## second saddle point along the reaction coordinate for In–N cleavage by HF2⁻ in water (InN modeled as an InCl2(H2O)-NHIn(OH)2(H2O) cluster), 3 further explicit waters, etchant at 1 mol/L, a path on which the metal first binds the new group; at this point: In-N breaks and H transfer
B3LYP-D4/C-PCM results
r(In–N_leaving): 2.904 Å
imaginary-mode frequency νi (magnitude): 160 cm-1